Compound & Space group & Theory & Absorption cross section per unit volume of a small sphere in water from 400 to 700 nm [μm²/μm³] & Absorption cross section per unit volume of a small sphere in water from 700 to 1350 nm [μm²/μm³] \\
\hline
ZrRhB₄ & Pbam & r2SCAN & 14 & 5.7 \\